Simulation summary

[DFT-PBEsol] bare (110)-oriented Mo, band of the umbrella of CH3 bonded to three Mo (mixed with the antisymmetric deformation of CH3 bonded to three Mo; one mode per cell) at the reacting site after the step OMe* → O* + CH3* (earlier: OMe is adsorbed alone), 1.1 nm² per periodic cell (remark: not checked against measurements; the product may have lower forms): infrared intensity I⊥ (per cell, field perpendicular to the surface plane) = 17 km/mol